First-principles data

SnCaCl6 (P312) by DFT-PBEsol -> polycrystalline shear modulus in the Voigt-Reuss-Hill approximation 11.61 GPa, modulus of elasticity (Hill average) 30.10 GPa, single-crystal elastic constant C11 36.94 GPa, single-crystal elastic constant C12 15.31 GPa, single-crystal elastic constant C13 18.38 GPa
NiPdLa2Sb2 (P-6m2) by PET-OMat-S (machine-learned potential) -> polycrystalline shear modulus in the Voigt-Reuss-Hill approximation 29.07 GPa, modulus of elasticity (Hill average) 77.51 GPa, single-crystal elastic constant C11 136.8 GPa, single-crystal elastic constant C12 85.39 GPa, single-crystal elastic constant C13 54.28 GPa, single-crystal elastic constant C33 81.08 GPa
Ge2ZrTiO6 (Pm) by MACE-MPA-0 (machine-learned potential) -> polycrystalline shear modulus in the Voigt-Reuss-Hill approximation 32.73 GPa, modulus of elasticity (Hill average) 87.58 GPa, isotropic Poisson ratio (VRH) 0.338, polycrystalline longitudinal sound velocity 5.456 km s⁻¹, polycrystalline transverse sound velocity 2.701 km s⁻¹, elastic-constant Debye temperature TD 373.8 K
SnCu2MgTe4 (I-42m) by PET-OMat-S+D3(BJ) (machine-learned potential) -> polycrystalline shear modulus in the Voigt-Reuss-Hill approximation 16.36 GPa, modulus of elasticity (Hill average) 44.20 GPa, single-crystal elastic constant C11 60.99 GPa, single-crystal elastic constant C12 43.35 GPa, single-crystal elastic constant C13 43.10 GPa, single-crystal elastic constant C33 63.80 GPa
Ca2Ag2GaSn3 (Cm), at 0.5 GPa by SevenNet-l3i5 (machine-learned potential) -> polycrystalline shear modulus in the Voigt-Reuss-Hill approximation 12.62 GPa, modulus of elasticity (Hill average) 34.99 GPa, isotropic Poisson ratio (VRH) 0.387, polycrystalline longitudinal sound velocity 3.313 km s⁻¹, polycrystalline transverse sound velocity 1.425 km s⁻¹, elastic-constant Debye temperature TD 165.9 K
Fe5Ge (P-3m1) by PET-OMat-S (machine-learned potential) -> polycrystalline shear modulus in the Voigt-Reuss-Hill approximation 65.02 GPa, modulus of elasticity (Hill average) 168.7 GPa, single-crystal elastic constant C11 269.0 GPa, single-crystal elastic constant C12 95.48 GPa, single-crystal elastic constant C13 61.68 GPa, single-crystal elastic constant C33 276.1 GPa
RbAlP (C2/m), on the lattice of RbInP by DFT-PBEsol -> polycrystalline shear modulus in the Voigt-Reuss-Hill approximation 11.27 GPa, modulus of elasticity (Hill average) 26.52 GPa, isotropic Poisson ratio (VRH) 0.176, polycrystalline longitudinal sound velocity 3.189 km s⁻¹, polycrystalline transverse sound velocity 1.999 km s⁻¹
Hf5ZrN2 (C2) by SevenNet-0 (machine-learned potential) -> polycrystalline shear modulus in the Voigt-Reuss-Hill approximation 38.21 GPa, modulus of elasticity (Hill average) 106.2 GPa, isotropic Poisson ratio (VRH) 0.389, polycrystalline longitudinal sound velocity 4.220 km s⁻¹, polycrystalline transverse sound velocity 1.797 km s⁻¹, elastic-constant Debye temperature TD 231.8 K